Calculations on CuInGa4S8 (P-42m) with PET-OMAD-S (machine-learned potential) yield an elastic tensor component C44 of 31.62 GPa, an isotropic Poisson ratio (VRH) of 0.276, a longitudinal acoustic velocity (polycrystalline average) of 4.400 km s⁻¹, a transverse wave speed cT in a polycrystalline solid of 2.447 km s⁻¹ and an elastic Debye temperature θD of 295.1 K.